DFT results

Crystal & Case & Method & Remark & Stable charge with the Fermi level at the VBM of In0.5Ga0.5As [e] & Stable charge with the Fermi level at the CBM of In0.5Ga0.5As [e] \\
\hline
near-interface V_As–H defect at Al$_2$O$_3$ on the cation-terminated In$_{0.5}$Ga$_{0.5}$As(001) surface & 7.9 Å into the In$_{0.5}$Ga$_{0.5}$As from interface 1, its upper cation-terminated (001) face against Al$_2$O$_3$ & HSE06 & one site in one model; shallow levels aren't counted & 2 & 0.00 \\